Relaxed structures from a DFT study of the gas-phase ligand exchange TaCl5 + In(CH3)3 → Ta(CH3)Cl4 + In(CH3)2Cl

They can include metastable forms and fragments. Learned potentials proposed many of the starting structures.

The products' complex (3 C, 5 Cl, 9 H, 1 In and 1 Ta atoms, singlet), relaxed in ωB97X-D3(BJ):
19
pbc="F F F"
Ta -0.15 1.889 0.127
Cl 2.109 1.532 -0.225
Cl -0.209 3.829 -1.045
Cl -2.437 1.765 0.408
Cl -0.512 0.415 -1.975
Cl -0.082 -0.287 1.372
In -0.022 -1.768 -0.757
C 2.05 -2.066 -1.052
H 2.408 -1.352 -1.807
H 2.274 -3.09 -1.384
H 2.579 -1.87 -0.108
C 0.168 2.845 2.013
H 1.099 3.432 1.959
H -0.672 3.532 2.206
H 0.245 2.136 2.85
C -1.951 -2.629 -0.659
H -2.654 -1.847 -0.339
H -1.983 -3.46 0.061
H -2.26 -3.003 -1.646

An intermediate (3 C, 5 Cl, 9 H, 1 In and 1 Ta atoms, singlet), relaxed in ωB97X-D3(BJ):
19
pbc="F F F"
Ta -1.484 0.569 1.647
Cl -2.602 1.515 -0.146
Cl -3.36 -0.478 2.444
Cl 0.533 1.955 0.979
Cl -1.711 2.336 3.115
Cl -0.05 -0.715 2.933
In 1.014 0.185 -0.71
C 0.325 0.988 -2.545
H -0.623 1.515 -2.369
H 0.163 0.193 -3.288
H 1.058 1.701 -2.951
C -0.972 -1.026 0.066
H -1.892 -1.463 0.505
H -0.236 -1.831 0.228
H -1.244 -0.945 -0.998
C 2.564 -0.973 0.153
H 2.355 -1.104 1.223
H 3.532 -0.463 0.039
H 2.632 -1.961 -0.326
